Within PET-OMat-S (machine-learned potential), CuAgCo₂ (R-3m) is found to have a bulk modulus of 143 GPa.
Within LAK, a two-dimensional structure of MoO₂Cl₂ (molybdenum dichloride dioxide) (Pmc2₁) (2 layers) is found to have an ionization energy of 8.50 eV.
A two-dimensional structure of Sn₂HfSe₆ (R-3) (2 layers) was studied in HISS, where its computed direct band gap equals 1.576 eV.
Sb substituting for Te (site 1 of 4) in Mo4S3SeTe4 (P3m1) (1 in 12) was studied in r²SCAN+rVV10, where its substitutional energy equals 0.99 eV.
CuMg₄O₅ (I4/mmm) was studied in PBEsol, where its volume equals 9.3 Å^3/atom.
A (001) film of Sr2SbBr (about 10 Å thick ({100} on the underlying cubic axes), with As for the outermost Sb) was studied in PBEsol, where its mean nearest-neighbour distance equals 3.149 Å, its out-of-plane distance between the outermost atoms equals 6.677 Å and its nearest-neighbour distance from a substitution site to the rest of the slab equals 3.026 Å.
CoIrCaSi₂ (I-4m2) was studied in PET-OMat-S (machine-learned potential), where its C44 equals 81.27 GPa, its Voigt-Reuss-Hill Poisson ratio ν_VRH equals 0.236, its speed of sound (longitudinal, polycrystalline) equals 5.716 km s⁻¹, its transverse acoustic velocity vT in polycrystalline form equals 3.361 km s⁻¹ and its θD from the mean sound velocity equals 439.5 K.
Within HSE06, the (010) face of Tl₂MgCl₄ (C2/m) (9.5 Å film) is found to have an E_vac − E_CBM of 2.67 eV.
Within PBEsol, the (10-10) face of Sn₆CuNi (R-3) (8.9 Å film) (remark: doubtful: the cells may differ in a second way, such as a distortion that only some of them made, so their differences needn't come from the stated change) is found to have an E_vac − EF of 4.15 eV.
Within SevenNet-0 (machine-learned potential), a neutral V_Ni center in NiRu₂Mo₃ (P-6m2) (54-atom cell, from the pure elements) is found to have a formation energy E_f of 2.07 eV.
Within HSE06, Ag₃RuCa₂O₆ (C2/m) (remark: not the ground state) is found to have a computed widest DOS gap near the Fermi level EF of 1.508 eV, a computed occupied-unoccupied gap of 1.508 eV and a maximum spin magnetic moment on a single atom of 2.194 μB.
Within PET-OMAD-S (machine-learned potential), an As_P center in IrPTe (Pca2₁) (1 in 8) is found to have a substitutional energy of 0.43 eV.
Cl substituting for Se (site 2 of 3) in Pd3NiSe8 (C2/m) (1 in 24) was studied in r²SCAN+D3(BJ), where its mean density of states in a window of roughly ±0.4 eV centred on EF equals 0.410 states/eV per atom.
Al₂CoFe (Fm-3m) was studied in PBEsol, where its unit-cell parameter a equals 5.660 Å, its calculated density equals 6.182 g cm⁻³, its mean nearest-neighbour distance equals 2.451 Å and its shortest nearest-neighbor distance equals 2.451 Å.
Ta substituting for Sc (3-fold site) in Sc4P3Te (P63/mmc) (3.12% Ta) was studied in r2SCAN, where its unit-cell parameter a equals 3.836 Å, its lattice constant c equals 25.30 Å, its average distance from the dopant site to its 3 nearest neighbors equals 2.481 Å and its ΔV_atom/V_atom equals -0.572 %.
Within PBEsol, InAlGa₁₀Sb₈As₄ (P1) is found to have an enthalpy of mixing ΔH_mix from the Cm end members Ga₅AlSb₄As₂ and Ga₅InSb₄As₂ of -0.231 meV atom⁻¹.
Within LDA, a Cd_Sn center (site 1 of 8) in Sn₂CuAu (P3m1) (1 in 24) is found to have a mean density of states in a window of roughly ±0.4 eV centred on EF of 0.348 states/eV per atom.
Experiment gives In2O3 (R-3c) a formation enthalpy of -925.92 kJ/mol (α, 298 K). rhombohedral indium oxide was studied in WC, where its heat of formation equals -1.64 eV/atom.
Within r²SCAN+D3(BJ), a Zr_Hf center (12-fold site) in Hf₆GeAs₂ (P31m) (1 in 18) is found to have a mean density of states in a window of roughly ±0.4 eV centred on EF of 0.396 states/eV per atom.
A neutral v_V center (next to 4 Al, 2 Co and 8 V) in AlCoV₂ (I4/mmm) (32-atom cell) was studied in r2SCAN (remark: doubtful), where its average outward movement of the atoms coordinating the defect site equals -0.015 Å and its greatest distance moved by any host atom equals 0.049 Å.
A neutral Mo vacancy in Mo2P3 (P-6m2) (35-atom cell) was studied in PBEsol, where its mean density of states in a window of roughly ±0.4 eV centred on EF equals 0.298 states/eV per atom.
Within r2SCAN, Pd₈Pt₃Mg₂ (P-1) is found to have a mean density of states in a window of roughly ±0.4 eV centred on EF of 1.022 states/eV per atom.
Within r²SCAN+D3(BJ)-ATM, the (110) surface of Ba4PtAg2 (C2/m) (13.5 Å film) is found to have an E_vac − EF of 2.36 eV.
A neutral P_Al center (site 2 of 2) in Al₂Ga₆P₅Sb₃ (R3m) (48-atom cell) was studied in PBEsol0, where its computed widest DOS gap near the Fermi level EF equals 0.647 eV and its computed occupied-unoccupied gap equals 0.647 eV.